Crystal	Space group	Theory	Distance to the next valence band [eV]
MgSr$_{3}$Si$_{2}$O$_{8}$	C2/c	r²SCAN	0.00
RbSF$_{5}$	Pnma	r²SCAN	0.00
ZrK$_{2}$Te$_{3}$O$_{12}$	R$\bar{3}$m	r²SCAN	0.00
K$_{3}$PdCl$_{5}$ (potassium palladium chloride)	P4/mbm	r²SCAN+rVV10	0.00